Calculated properties

formula & symmetry & case & method & remark & result \\
\hline
PtHg(110) slab & P4/mmm & 16.8-Å-thick slab & PBEsol & doubtful & DOS near EF (about ±0.2 eV) 0.340 states/eV per atom \\
TiZn & P4/mmm & (101) surface, 13.5 Å film & r²SCAN & - & DOS near EF (about ±0.2 eV) 1.131 states/eV per atom \\
Nb3Ge2(100) slab & P4/mbm & 6.8-Å-thick slab & r²SCAN & - & DOS near EF (about ±0.2 eV) 0.948 states/eV per atom \\
FeB4(10-10) slab & P63/mmc & 9.9-Å-thick slab & HSE06 & - & DOS near EF (about ±0.2 eV) 0.140 states/eV per atom; near-EF spin polarization -20.39 %; highest spin magnetic moment among all atomic sites 2.660 μ_B \\
RhPtGe2(010) slab & Pmn21 & 5.5-Å-thick slab & r2SCAN+SOC & - & DOS near EF (about ±0.2 eV) 0.552 states/eV per atom \\
LuAgSn & - & film, in (10-10) orientation,, thickness of about 8 Å, with substitution of the outermost Ag by Au & HSE06 & - & DOS near EF (about ±0.2 eV) 0.469 states/eV per atom \\
Fe4RhPd4(110) slab & I4/mmm & 11.2-Å-thick slab & PBEsol & - & DOS near EF (about ±0.2 eV) 1.077 states/eV per atom; near-EF spin polarization -60.36 %; highest spin magnetic moment among all atomic sites 3.167 μ_B \\
Ta5W(010) slab & Cmmm & 6.9-Å-thick slab & HSE06 & - & DOS near EF (about ±0.2 eV) 0.982 states/eV per atom \\